Crystal & Symmetry & System & Functional & Result \\
\hline
orthorhombic MnInAl & Fmmm & (010) in-plane biaxial strain of -1.6% & GGA-PBEsol & density of states within about 0.2 eV of the Fermi energy 0.576 states/eV per atom; spin polarization around the Fermi energy -14.07 %; largest local magnetic moment (spin contribution) 1.567 μB; energy difference ΔE with respect to the unstrained lattice 4.506 meV per atom; mean in-plane normal stress in the tension-positive convention -2.635 GPa \\
PdIn3 & Immm & - & DFT-LDA & density of states within about 0.2 eV of the Fermi energy 0.403 states/eV per atom \\